DFT results

Within PBEsol, Zr5CN4 (010) (Immm) (9.1 Å film) is found to have a work function of 2.40 eV. Heusler TiPd2Sn (110) (Fm-3m) (9.0 Å film) was studied in PBEsol, where its work function equals 4.44 eV.